## Cs3CaSn2F9 (P-3m1)
DFT-r2SCAN results
average volume per atom: 20.3 A^3/atom

## orthorhombic MnBa2N3 (Cmce, #64)
DFT-r2SCAN results
E_hull: 0.0 meV/atom
cohesive energy E_c: 4.46 eV atom⁻¹
density ρ: 5.78 g/cc